Simulation summary

Compound  Symmetry  System  Method  Remark  Result
bixbyite In2O3  Ia-3  Y on In's site, charge +1, spin 1/2, on the In site with 6 O at a mean 2.19 Å, about C2 symmetry, nucleus: In with 5 O at 2.10 to 2.20 Å, 2.53 Å from the atom with the most spin, mean of 2 alike  PBEsol on HSE06 geometries  the isotropic part lacks core polarization  isotropic ¹¹⁵In hyperfine coupling a -94.5 MHz; axial ¹¹⁵In hyperfine coupling b (A∥ = a + 2b) 1.69 MHz
the reaction CH2CCH* → CHCCH* + H* on N-terminated ε-TaN(10-11)  -  -  harmonic transition-state theory on rev-vdW-DF2  this method missed its lab check on barriers  log10 of the forward rate constant in s⁻¹ (200 °C) -3.0; log10 of the forward rate constant in s⁻¹ (300 °C) -0.1; log10 of the forward rate constant in s⁻¹ (400 °C) 2.0; log10 of the backward rate constant in s⁻¹ (300 °C, per site at unit coverages) 1.2
HCl adsorbed on bare Ru(0001)  -  coverage 0.99 per nm², reacted: split into Cl (on Ru) and H (on Ru), 1 Cl-H bond opened  rev-vdW-DF2  the same calculation in r2SCAN+rVV10 missed its lab check; other products may be lower  reactive adsorption energy from the gas (negative if exothermic) -2.37 eV
MgO  Fm-3m  in shear on (001) along [110], other stresses relaxed  DFT-r2SCAN  -  strain normal to the plane (at 1.4% shear strain) 0.0 %; strain normal to the plane (at 3.5% shear strain) 0.1 %; strain normal to the plane (at 7% shear strain) 0.4 %; strain normal to the plane (at 10.5% shear strain) 0.9 %; strain normal to the plane (at 14% shear strain) 1.7 %; strain normal to the plane (at 17.5% shear strain) 2.8 %
O vacancy holding one H in amorphous In-Zn oxide (In:Zn = 2:1)  -  mean of 6 sites, each with 3 In nearest neighbours  DFT-HSE06  a learned potential made the glass; not checked against measurements; the RPA puts such levels lower in energy; leaves out sites that trap nothing; some of its traps are shallow in r2SCAN, and may ionise in a larger cell  transition level below conduction band (+1/-1) -0.95 eV; transition level below conduction band (+1/-1, after any downhill hop at each charge) -1.19 eV
the aqueous cleavage of the Zr-N bond of ZrF3-NHZr(OH)3 (a cluster model of the oxidised surface of a nitride of Zr) by H2O2 (keeping its O-O bond)  -  3 further explicit waters, etchant at 1 mol/L, a path on which the metal first binds the new group  ωB97M-V/C-PCM//B3LYP-D4  this method missed its lab check; the metal has fewer neighbors than in many solids, so may react far more easily than its film; the metal may hold too few waters; ωB97M-V's barriers on metals are below measured ones; forms with a further bridge, which can be much lower, were left out  Gibbs energy barrier at 25 °C (largest rise from the reactants or any minimum reached first) 53.9 kJ/mol; log10 of the Eyring rate per bond in s⁻¹ (25 °C, 1 mol/L of etchant) 3.4
tantalum (110) surface with a quarter of its top-layer atoms replaced by magnesium  -  -  r2SCAN+rVV10  the added element's arrangement is assumed  d-band centre of top-layer Ta relative to the Fermi level 1.16 eV
an O vacancy in amorphous In-Ga oxide (In:Ga = 1:1)  -  180-atom sample no. 8, Fermi level at the conduction band minimum, against ½O2  HSE06 (relaxed in HSE06)  a learned potential made the glass; not checked against measurements; corrected for the glass's own relaxation  formation energy at the most stable site (charge +2) 1.99 eV